Simulation summary

## orthorhombic zirconium nitride Zr5N6 [Cmcm, No. 63]
r²SCAN results
formation energy: -1.85 eV/atom

## TaRh6In5 [Cmmm]
r²SCAN results
shear modulus: 67 GPa
Young's modulus: 178 GPa